DFT results

When stannite Cu₂SiTe₄Zn (space group I4̄2m, no. 121) is calculated with HSEsol, the computed least direct gap is 1.18 eV, the density is 5.84 g/cm³ and the energy above competing phases is -8 meV/atom. Experimentally, it has a band gap of 1.47 eV (stannite, 300 K, direct) and a density of 5.77 g/cm³ (stannite, 300 K, X-ray). We ran DFT-r2SCAN on orthorhombic Rh₆TaTl₅ (space group Cmmm, no. 65) and found that its net magnetic moment is 0.0 μB per atom. We ran DFT-r2SCAN on rhombohedral Al₂AsIr₃KNiPdSbZr₂ (space group R3m, no. 160) and found that its density is 8.89 g/cm³, its cohesive energy is 5.42 eV/atom and its states at Fermi level is 0.327 per eV per atom. We ran r2SCAN+U on rhombohedral O₆PoW (space group R3̄, no. 148) and found that its density is 7.86 g/cm³ and its energy above competing phases is 210 meV/atom. We ran DFT-r2SCAN on orthorhombic CaF₆KLa (space group Cmcm, no. 63) and found that its volume is 16 Å³ per atom. When orthorhombic CdO₆PdSn₂ (space group Cmmm, no. 65) (gap: HSE06, wavelength: 589, thickness: 500) is calculated with r2SCAN+rVV10 with independent particles and HSE06's gap, where absorption reaches 1 per μm (remark: by direct transitions alone, 1.87 eV above the indirect gap), the photon energy at which absorption reaches 1 per μm is 3.19 eV. We ran r2SCAN, against HSE06's band edges on a copper interstitial defect (Cuᵢ) in orthorhombic O₉P₃Y (space group C222₁, no. 20) and found that its defect's donor level, below the conduction-band bottom is 3.37 eV, its defect's acceptor level, above the valence-band top is 4.24 eV and its defect's deepest level, from the nearer band edge is 3.37 eV. We ran DFT-r2SCAN on a (011̄2)-oriented surface of rhombohedral Al₃Hf₂Mn (space group R3̄m, no. 166) and found that its surface energy is 2.1 J/m². When monoclinic Al₂₂Mg₇O₄₀ (space group C2, no. 5) is calculated with DFT-r2SCAN, the formation energy is -3.2 eV per atom. We ran r2SCAN+rVV10 on monoclinic O₄PoTe (space group P2₁/c, no. 14) and found that its density is 7.44 g/cm³, its energy above competing phases is 25 meV/atom and its cohesive energy is 3.84 eV/atom. We ran PBE0 on triclinic Al₇Lu₈O₂₄Y (space group P1̄, no. 2) (non-spin-polarized) and found that its computed band gap is 7.9 eV. When triclinic In₂RbTe₄ (space group P1̄, no. 2) is calculated with r2SCAN+rVV10, the shear modulus is 5 GPa and the Young's modulus is 13 GPa.